Calculated properties

| crystal | space group | theory | result |
|---|---|---|---|
| orthorhombic Ag7 Al5 La1 | Imm2 | r²SCAN | free-carrier plasma frequency 3.79 eV; root-mean-square Fermi velocity 5.47 ×10⁵ m/s; resistivity–mean free path product (ρλ) 20.7 ×10⁻¹⁶ Ω m²; smallest principal plasma frequency 3.62 eV; maximum plasma energy ħω_p 4.05 eV; ρλ product along the best axis 19.2 ×10⁻¹⁶ Ω m² |
| CaLaMnSnO6 | P1 | r2SCAN+U | per-atom electron population of the occupied La(5d) states 1.2; barycentre of the filled part of the La 5d band referenced to the valence band edge E_v -3.69 eV; per-atom electron population of the occupied La(4f) states 0.2; barycentre of the filled part of the La 4f band referenced to the valence band edge E_v -2.76 eV; per-atom electron population of the occupied Mn(3d) states 4.9; barycentre of the filled part of the Mn 3d band referenced to the valence band edge E_v -3.95 eV |
| orthorhombic B2 C1 La1 | Pbam | r²SCAN | first-neighbor distance r(B–C) 1.60 Å; first-neighbor distance r(La–C) 2.73 Å |
| orthorhombic Ni4 Sc11 Zn9 | Cmmm | r²SCAN | first-neighbor distance r(Sc–Ni) 2.53 Å; Zn–Zn nearest-neighbor distance 2.69 Å; first-neighbor distance r(Ni–Zn) 2.72 Å; first-neighbor distance r(Sc–Zn) 2.84 Å |